First-principles data

Within DD-RSH-CAM, a Ni atom occupying a Zn lattice site in wurtzite ZnS (1 out of 18) (remark: doubtful) is found to have a calculated max. energy gap near EF of 3.136 eV and a calculated electronic gap between occupied and empty levels of 3.136 eV. Measurements on undoped ZnS (2H, P63mc) find a band gap of 3.91 eV (2 K, gap at Gamma).
Within BEEF-vdW, the (010) surface of SrPtCuAl5 [Imm2] (14.6 Å film) is found to have a workfunction of 4.04 eV.
the KLiS (100) surface [P4/nmm] (film thickness 17.1 Å) was studied in r2SCAN+rVV10, where its VBM depth below vacuum equals 4.31 eV.
Within r2SCAN+D3(BJ), the (101) surface of HgS [P42/mnm] (14.4 Å film) is found to have a VBM depth below vacuum of 6.02 eV. When HgS (phase not stated) is measured, the ionisation energy is 5.9 eV (photoelectric threshold).
the CmCl3 (0001) surface [P63/m] (film thickness 10.3 Å) was studied in optPBE-vdW, where its net spin moment equals 1.75 μB/atom.
A Zn atom occupying a Pt lattice site in A15 Mo3Pt (1 out of 8) was studied in r²SCAN, where its electronic density of states near the Fermi level (within about 0.4 eV) equals 0.910 states/eV per atom.
An Ag atom occupying a Mg lattice site (site 4 of 4) in Mg7ZnO8 [P4/mmm] (1 out of 28) was studied in r²SCAN, where its total spin magnetic moment of the cell equals 1 μ_B and its largest on-site spin moment equals 0.423 μ_B.
Within HSEsol, CaTlSbCl6 [P312] is found to have a calculated electronic band gap of 3.90 eV.